1. ZrSnTe4 (Cmc21), holes in the valence band: r²SCAN+SOC (remark: The undoped crystal's own electrons and holes change the coefficient by 10 μV/K or more up to 10¹⁹ per cm³ at 600 K and up to 10²⁰ at 900 K, and the second set's often at heavier doping and lower temperature too. Those values hang on the gap, and on giving electrons and holes the same relaxation time. r2SCAN usually makes a gap too narrow. HSE06 gives these bands a gap of 0.50 eV) S (600 K, doping 1e+18 cm⁻³) 71 μV/K, S (600 K, doping 1e+19 cm⁻³) 238 μV/K, S (600 K, doping 1e+20 cm⁻³) 122 μV/K, S (600 K, doping 1e+21 cm⁻³) 49 μV/K
2. AgBiO3 (R-3), electrons: HSE06+SOC S (600 K, doping 1e+18 cm⁻³) -54 μV/K, S (600 K, doping 1e+19 cm⁻³) -55 μV/K, S (600 K, doping 1e+20 cm⁻³) -53 μV/K
3. La3SbS6 (Cmc21), holes in the valence band: HSE06+SOC S (600 K, doping 1e+18 cm⁻³) 718 μV/K, S (600 K, doping 1e+19 cm⁻³) 520 μV/K, S (600 K, doping 1e+20 cm⁻³) 320 μV/K, S (600 K, doping 1e+21 cm⁻³) 113 μV/K
4. CdGaPS (R3m), holes in the valence band: HSE06+SOC S (600 K, doping 1e+18 cm⁻³) 597 μV/K, S (600 K, doping 1e+19 cm⁻³) 400 μV/K, S (600 K, doping 1e+20 cm⁻³) 214 μV/K, S (600 K, doping 1e+21 cm⁻³) 78 μV/K